Calculated properties

We ran DFT-HSE06 on Ti2VSi2 (P4/mbm, no. 127) and found that its ΔH_f is -0.79 eV per atom. We ran DFT-PBEsol on NbRuPtCu (Pmmm, no. 47) and found that its calculated density is 13.28 g/cc, its mean nearest-neighbour distance is 2.623 Å, its cell parameter a is 3.610 Å, its unit-cell edge length b is 3.806 Å, its c-axis length is 4.120 Å and its mean distance d_avg of the 12 nearest atoms from the Pt site is 2.722 Å.